Calculated properties

Q: What does HSE06 hybrid DFT give for a neutral N-site vacancy (V(N)) (site 4 of 8) in SnSi5N8 (space group Pm, #6) (28-atom supercell)?
A: The largest atomic shift in the host crystal is 0.177 Å.

Task: estimate the PET-OMAD-S (machine-learned potential) result for the (1 1 0) face of YHf4Ru5 intermetallic (space group P4/mmm, #123) (thickness t = 6.9 Å).
Answer: surface energy per unit area 2.20 J/m^2

Task: estimate the DFT (PBEsol) result for Pt2NiAg intermetallic (space group P4/mmm, #123).
Answer: vL (polycrystal) 4.363 km s⁻¹, aggregate shear-wave velocity VS 2.082 km s⁻¹ and Debye temperature (elastic) 287.3 K

Task: estimate the HSE06 hybrid DFT result for a (11-20)-oriented CaSrNI surface (space group R-3m, #166) (thickness t = 9.6 Å).
Answer: surface energy per unit area 0.54 J/m^2